LAK on r2SCAN geometries gives an O atom (bonded to 3 In; to 3 In and 1 Ga without the defect; 1.60 Å from the defect) at an O vacancy (charge +2; the missing O was bonded to 2 In and 1 Zn; nearest metals In at 1.9 Å, In at 2.3 Å, Zn at 2.4 Å, Ga at 3.4 Å and Ga at 3.5 Å) in amorphous InGaZnO4 (remark: such values missed their lab check; a learned potential made the glass; includes a lasting rearrangement of the glass) a ¹⁷O C_Q of 5.17 MHz.

HSE06 at r2SCAN's lattice predicts that a gallium–carbon defect pair (Ga_Si–C_i) in silicon-I (charge state -1, Cs symmetry) has an average distance between the defect C and its 3 neighbouring Si atoms in a supercell of 64 lattice sites sampled at a single k-point of 1.780 Å.

LAK on r2SCAN geometries gives a Ga atom (neighbours O at 1.81, 1.87, 1.88 and 1.88 Å; nearest metal Zn at 2.89 Å; 3.08 Å from the defect) at interstitial H (charge 0; as H on metal; nearest metals Zn at 1.9 Å, In at 2.2 Å, Ga at 2.2 Å, Ga at 3.1 Å and Ga at 3.3 Å) in amorphous In-Ga-Zn oxide (In:Ga:Zn = 1:3:2) (remark: a learned potential made the glass; the structure isn't a minimum in HSE06; the isotropic part lacks core polarization; this form is never the stable one in HSE06) a Fermi contact term of the ⁶⁹Ga nucleus of -32.1 MHz, a ⁶⁹Ga principal HFCC (smallest in magnitude) of -31.1 MHz, an intermediate-magnitude principal value of the ⁶⁹Ga hyperfine tensor of -31.9 MHz and a largest-magnitude principal value of the ⁶⁹Ga hyperfine tensor of -33.3 MHz.

ωB97M-V//r2SCAN+rVV10 gives the reaction O-H* + BCl3 → O-BCl2* + HCl on amorphous Al2O3 film surface with an areal OH density of 7.2/nm² (simulation cell cross-section 1.11 nm²) (remark: r2SCAN+rVV10 missed its lab check on barriers; a lower path may exist; one patch of a glass that a learned potential made; other bonds change too; the saddle may be that of another motion; the slab has a lower form) a ΔE_TS (vs. separated reactants) of -1.30 eV.

PBE0-D3(BJ) predicts that the gas-phase reaction InI3 + H2S → InI2(SH) + HI has a magnitude of the imaginary frequency at the transition state of 67 cm-1, a d(S-H) of the breaking bond in the transition state of 2.179 Å, a d(In-I) of the breaking bond in the transition state of 3.155 Å, a TS I-H bond distance (bond being made) of 1.681 Å and a TS In-S bond distance (bond being made) of 2.441 Å.

r²SCAN gives Rb_i in a-SiN:H ([H] = 20 at.%) (in the +1 charge state, mean over the most stable site of each cell) (remark: this method missed its lab check; the glass is a bond-switching model; the guest binds to a flaw of the glass in some cells) a d_min(Rb–X), X = any neighbouring atom of 2.58 Å.

HSE06 gives a •N≡Ga3 center near the Si3N4 interface with polar GaN surfaces (distance from interface 2 1.0 Å, within GaN, (000-1) N-face in contact with Si3N4) (remark: one site in one model; this method failed its lab check on Si and SiC) a (0/-1) charge transition level above the VBM of GaN of 1.38 eV, a (0/-1) charge transition level below the CBM of GaN of 1.83 eV, a thermodynamic transition level ε(0/-1) relative to the valence band maximum of amorphous Si3N4 of 1.10 eV and a separation between the amorphous Si3N4 conduction-band edge and the 0/-1 trap level, E_C − E_t of 3.35 eV.

RPBE on r2SCAN geometries gives niobium replacing rhodium at the intrinsic stacking fault on the (111) plane in rhodium (Fm-3m) (remark: not checked against measurements) a segregation energy at the site closest to the fault plane (negative = bound) of -0.165 eV.